Simulation summary

Cd5ZnSeS3Te2 [No. 8] by PET-MAD-S 1.6+D3(BJ) (machine-learned potential) → energy of formation -0.73 eV per atom
CdGa2Se2Te2 [No. 5] by PET-MAD-S 1.6 (machine-learned potential) → energy of formation -0.61 eV per atom
Ti4SnPN2 [P-6m2] by r²SCAN → energy of formation -1.37 eV per atom
LaSnSbSe6 [P312] by PBEsol → energy of formation -0.54 eV per atom
HfNb3CN2 [No. 44] by MACE-MPA-0 (machine-learned potential) → energy of formation -0.95 eV per atom
ZrTi2Pd3Si3 [No. 156] by PBEsol → energy of formation -0.73 eV per atom
TaZr2W3C3 [No. 156] by WC (remark: doubtful: it includes the strain energy of another functional's geometry) → energy of formation -0.38 eV per atom
Li2AuAs [No. 194] by PBEsol → energy of formation -0.57 eV per atom
NbSi3C4 [No. 8] by r²SCAN → energy of formation -0.04 eV per atom
ScAg2Si2 [I4/mmm] by r²SCAN → energy of formation -0.26 eV per atom
FeCuO [P4/nmm] by PBEsol (remark: not the ground state) → energy of formation -0.45 eV per atom
AgInSeS [No. 24] by LDA (remark: doubtful: it includes the strain energy of another functional's geometry) → energy of formation -0.40 eV per atom
Al2SeSCl2 [No. 2] by rMS-RPBEl (remark: doubtful: it includes the strain energy of another functional's geometry) → energy of formation -1.20 eV per atom
TiRhCuGa [No. 216] by PBEsol → energy of formation -0.53 eV per atom
ScGaO3 [No. 12] by r²SCAN → energy of formation -2.68 eV per atom
HgPbSn2Te4 [P2/m] by BLYP (remark: doubtful: it includes the strain energy of another functional's geometry) → energy of formation -0.15 eV per atom